Computed values

* m-zirconium dioxide, (Mg_Zr–Mg_Zr) defect complex, charge -2, atom: Mg with 6 O at 2.06 to 2.34 Å, part of the defect: HSE06 ΔSCF on r2SCAN geometries (remark: such values missed their lab check, which had only other elements; the frozen core may make Mg's shifts 10 to 20% too large) Mg 2p XPS chemical shift vs. Mg on the Zr site (q = -2) 0.10 eV
* rutile GeO2 (space group P42/mnm), Ir on Ge's site, in its lowest form at each charge: HSE06 (remark: not checked against measurements) formation energy relative to the unstrained crystal at -1.5% hydrostatic volume strain, charge -1, Fermi energy at the valence band edge 156 meV, formation energy relative to the unstrained crystal at +1.5% hydrostatic volume strain, charge -1, Fermi energy at the valence band edge -145 meV, strain-induced shift in formation energy under -2% in-plane biaxial strain on (001), q = -1, E_F = E_VBM 212 meV, strain-induced shift in formation energy under +2% in-plane biaxial strain on (001), q = -1, E_F = E_VBM -107 meV, strain-induced shift in formation energy for charge state q = -1 with E_F at the valence band maximum, uniaxial stress along [100], ε = -1% 26 meV, strain-induced shift in formation energy for charge state q = -1 with E_F at the valence band maximum, uniaxial stress along [100], ε = +1% -18 meV
* a-GaZnO (Ga:Zn = 1:2), O atom (bonded to 1 Ga and 3 Zn; 3.24 Å from the defect) at interstitial H (charge +1; as a hydroxyl; nearest metals Ga at 2.2 Å, Ga at 2.4 Å, Zn at 2.5 Å, Zn at 2.7 Å and Zn at 2.9 Å): HSE06 on r2SCAN geometries (remark: such values missed their lab check; a learned potential made the glass) ¹⁷O quadrupole coupling constant (C_Q) -3.71 MHz
* β-Si3N4(0001) with 6.0 NH2 and 6.0 NH per nm², etch step (*N)2(*NH)Si(NH2) + HF(g) + H2O(g) → (*N)(*NH)SiF(NH2) + *NH + H2O(g) (HF breaking the Si-N back bond (to *N), with H2O as the proton's relay), 1.50 nm² cell: HSE06-D3(BJ)//r2SCAN+rVV10 (remark: r2SCAN+rVV10 missed its lab check on barriers) energy barrier from the adsorbed state 2.39 eV, saddle-point energy relative to the separated reactants 1.01 eV, reverse barrier height referenced to the adsorbed products 0.82 eV